{"formula": "N8RaSrTa4", "sg": "P-31m", "xc": "r²SCAN", "shear modulus [GPa]": 44, "Young's modulus [GPa]": 112}
{"formula": "triplite-type Co2FO4P", "sg": "C2/c", "xc": "r²SCAN+U", "shear modulus [GPa]": 52, "Young's modulus [GPa]": 138}
{"formula": "BaFSe", "sg": "Cmce", "xc": "r²SCAN", "shear modulus [GPa]": 20, "Young's modulus [GPa]": 52}
{"formula": "NiGaSn", "sg": "Cmce", "xc": "r²SCAN", "shear modulus [GPa]": 54, "Young's modulus [GPa]": 139}
{"formula": "Mo9O26", "sg": "P2/c", "xc": "r²SCAN", "shear modulus [GPa]": 50, "Young's modulus [GPa]": 128}
{"formula": "CdGaSbTe", "sg": "R3m", "xc": "PBEsol", "shear modulus [GPa]": 21, "Young's modulus [GPa]": 55}
{"formula": "AuGeAs", "sg": "C2", "xc": "r²SCAN+rVV10", "shear modulus [GPa]": 40, "Young's modulus [GPa]": 102}
{"formula": "paramontroseite vanadium(IV) oxide", "sg": "Pnma", "xc": "r²SCAN", "shear modulus [GPa]": 59, "Young's modulus [GPa]": 145}
{"formula": "C3Ga2Ti5", "sg": "R-3m", "xc": "r²SCAN", "shear modulus [GPa]": 129, "Young's modulus [GPa]": 306}
{"formula": "CrLi3O6V2", "sg": "C2/m", "xc": "r²SCAN+U+rVV10", "shear modulus [GPa]": 87, "Young's modulus [GPa]": 215}
{"formula": "Ti6Tl2O", "sg": "I4/mmm", "xc": "r²SCAN", "shear modulus [GPa]": 51, "Young's modulus [GPa]": 136}
{"formula": "S2SnTi", "sg": "R-3m", "xc": "r²SCAN", "shear modulus [GPa]": 26, "Young's modulus [GPa]": 68}